First-principles data

Fe6Co [R-3m]
functional: PBEsol
E_form: 0.00 eV per atom

ZrSnS₂Te₂ [Pm]
functional: MACE-MPA-0 (machine-learned potential)
remark: doubtful: it includes the strain energy of another functional's geometry
E_form: -0.70 eV per atom

Fe₃Co₂Si₃ [Cmmm]
functional: PET-OMat-S (machine-learned potential)
E_form: -0.43 eV per atom

Hf₆CoZn₂ [P6̄2m]
functional: MACE-MPA-0 (machine-learned potential)
E_form: -0.20 eV per atom

Ba₃TaNbCrO₉ [P3m1]
functional: OFR2
remark: doubtful: it includes the strain energy of another functional's geometry
E_form: -2.96 eV per atom

ZnSb₂ [P2₁/c]
functional: MS-PBEl
remark: doubtful: it includes the strain energy of another functional's geometry
E_form: 0.00 eV per atom

Ag₂MnSiS₄ [I4̄2m]
functional: SevenNet-0 (machine-learned potential)
E_form: -0.42 eV per atom

Ru₅Ni₂Pt [Cm]
functional: MACE-MPA-0 (machine-learned potential)
E_form: 0.13 eV per atom

AgCu₈ [R3̄]
functional: PET-OMAD-S (machine-learned potential)
E_form: 0.05 eV per atom

ordered Ga₀.₁₂₅Al₀.₈₇₅Sb [Pmm2]
functional: SevenNet-l3i5 (machine-learned potential)
E_form: -0.17 eV per atom

ZrSn₃O₈ [Immm]
functional: r2SCAN+rVV10
remark: doubtful: it includes the strain energy of another functional's geometry
E_form: -2.45 eV per atom

MnWIr₆ [P6̄m2]
functional: PBEsol
remark: not the ground state
E_form: -0.25 eV per atom

Ni₂CuTe₆ [C2/m]
functional: r2SCAN+rVV10
remark: doubtful: it includes the strain energy of another functional's geometry
E_form: -0.16 eV per atom

Ta₃WSe₈ [Cm]
functional: rVV10
E_form: -0.66 eV per atom

ordered Hf₀.₂₅Ti₀.₇₅MoN [I4mm]
functional: r2SCAN
E_form: -1.19 eV per atom

Mn2TiS4 [C2/m]
functional: r2SCAN
remark: doubtful: it includes the strain energy of another functional's geometry
E_form: -1.06 eV per atom

NaLi₂Ba₃SbBi₂ [Amm2]
functional: WC
E_form: -0.93 eV per atom

Fe₂BiSbO₈ [Immm]
functional: r2SCAN+rVV10
remark: not the ground state
E_form: -1.44 eV per atom

Ca₂CdO₃ [Immm]
functional: HSE06
E_form: -2.36 eV per atom

LuInI6 [C2]
functional: r2SCAN+D3(BJ)
E_form: -1.35 eV per atom

Ta₃MoC₄ [Pm3̄m]
functional: HSE06
remark: doubtful: it includes the strain energy of another functional's geometry
E_form: -0.49 eV per atom

U2N2Te [I4/mmm]
functional: PBEsol
E_form: -1.31 eV per atom

ordered Ta₀.₂₅Nb₀.₇₅P [Cm]
functional: SevenNet-l3i5 (machine-learned potential)
E_form: -0.99 eV per atom

ordered TiMo₀.₅W₀.₅Ge₂Si₂ [C222]
functional: PET-OMAD-S (machine-learned potential)
E_form: -0.41 eV per atom